DFT results

## VW$_{2}$CN$_{2}$ (C2), pressurized to 15 GPa
r2SCAN results
softest optical mode frequency at q = 0 (negative if unstable): 233.1 cm^-1

## MgScSi$_{2}$ (P4/mmm), at the lattice parameters of MgScGe$_{2}$
AM05 results
softest optical mode frequency at q = 0 (negative if unstable): 122.8 cm^-1

## fluorite-type SrCl$_{2}$ (Fm$\bar{3}$m)
BEEF-vdW results
softest optical mode frequency at q = 0 (negative if unstable): 123.1 cm^-1

## CsLiSnBr$_{4}$Cl$_{2}$ (C2)
WC results
softest optical mode frequency at q = 0 (negative if unstable): 25.84 cm^-1

## Au$_{2}$HPS$_{4}$ (P1)
r2SCAN results
softest optical mode frequency at q = 0 (negative if unstable): 45.22 cm^-1
average electronic part of the relative permittivity: 4.831
direction-averaged n(0): 2.198

## Hf3IrAl3Si2 (P-62m)
MACE-MPA-0 (machine-learned potential) results
softest optical mode frequency at q = 0 (negative if unstable): 83.96 cm^-1

## MoBr$_{6}$ (P$\bar{3}$1m), pressurized to 1.5 GPa
LDA results
softest optical mode frequency at q = 0 (negative if unstable): 55.67 cm^-1

## Rb$_{2}$AuCuSe$_{2}$ (C2/m), at the lattice parameters of Rb$_{2}$AuCuTe$_{2}$
HSE06 results
softest optical mode frequency at q = 0 (negative if unstable): 25.17 cm^-1

## MgAg$_{2}$SnS$_{4}$ (I$\bar{4}$2m)
PET-OMAD-S (machine-learned potential) results
softest optical mode frequency at q = 0 (negative if unstable): 46.94 cm^-1
average κ$_{L}$ at 300 K: 1.527 W m⁻¹ K⁻¹
basal-plane (⊥ c) lattice thermal conductivity at T = 300 K: 1.628 W m⁻¹ K⁻¹
lattice thermal conductivity parallel to c (300 K): 1.325 W m⁻¹ K⁻¹
isotopically pure lattice thermal conductivity κ$_{pure}$ at 300 K, averaged over x, y and z: 1.535 W m⁻¹ K⁻¹

## AlW$_{4}$ (I4/m)
MACE-MPA-0 (machine-learned potential) results
softest optical mode frequency at q = 0 (negative if unstable): 119.6 cm^-1

## SnSe2 (R-3m), at 3 GPa
vdW-DF-cx results
softest optical mode frequency at q = 0 (negative if unstable): 114.4 cm^-1

## ScZrO (P4/nmm)
HSE06 results
softest optical mode frequency at q = 0 (negative if unstable): 116.4 cm^-1

## Ti$_{2}$TaMoNb$_{2}$C$_{6}$ (C2)
r2SCAN results
softest optical mode frequency at q = 0 (negative if unstable): 78.60 cm^-1

## Sc$_{2}$YAl$_{2}$N$_{5}$ (R3m)
r2SCAN results
softest optical mode frequency at q = 0 (negative if unstable): 113.3 cm^-1
average κ$_{L}$ at 300 K: 6.297 W m⁻¹ K⁻¹
basal-plane (⊥ c) lattice thermal conductivity at T = 300 K: 6.444 W m⁻¹ K⁻¹
lattice thermal conductivity parallel to c (300 K): 6.003 W m⁻¹ K⁻¹
isotopically pure lattice thermal conductivity κ$_{pure}$ at 300 K, averaged over x, y and z: 6.298 W m⁻¹ K⁻¹

## YNbO$_{4}$ (P2/c), uniaxial strain ε = +1.2% along [100]
HSE06 results
softest optical mode frequency at q = 0 (negative if unstable): 139.9 cm^-1

## Mg4SSe2Te (P-4m2), -1.6% uniaxial strain along [110]
PBEsol results
softest optical mode frequency at q = 0 (negative if unstable): 45.89 cm^-1
average electronic part of the relative permittivity: 4.919
direction-averaged n(0): 2.218

## AuCuSb$_{2}$Se$_{4}$ (I$\bar{4}$)
r2SCAN results
softest optical mode frequency at q = 0 (negative if unstable): -81.15 cm^-1

## CdAl2SnO6 (P-3m1)
r2SCAN+D3(BJ) results
softest optical mode frequency at q = 0 (negative if unstable): 56.64 cm^-1

## ordered HgS$_{0.4}$Se$_{0.6}$ (R3m)
PET-OMat-S+D3(BJ) (machine-learned potential) results
softest optical mode frequency at q = 0 (negative if unstable): 18.28 cm^-1

## LaTeO$_{3}$F (P$\bar{1}$), +1% strain along the [100] axis, no transverse cell relaxation
r2SCAN results
softest optical mode frequency at q = 0 (negative if unstable): 36.95 cm^-1
average electronic part of the relative permittivity: 3.049
direction-averaged n(0): 1.746

## ordered CdS$_{0.25}$Se$_{0.75}$ (Cm)
Stillinger-Weber (force field) results
softest optical mode frequency at q = 0 (negative if unstable): 77.65 cm^-1

## ordered ZnSe$_{0.25}$Te$_{0.75}$ (Cmmm)
PBEsol results
softest optical mode frequency at q = 0 (negative if unstable): -32.28 cm^-1

## Tl$_{2}$HSeBr (P2$_{1}$/m), under biaxial strain of +1.2% in the (001) plane
r2SCAN results
softest optical mode frequency at q = 0 (negative if unstable): 17.10 cm^-1
average electronic part of the relative permittivity: 5.905
direction-averaged n(0): 2.430

## ordered Sn$_{0.625}$Si$_{0.375}$ (P$\bar{4}$3m)
GFN1-xTB (tight binding) results
softest optical mode frequency at q = 0 (negative if unstable): -25.48 cm^-1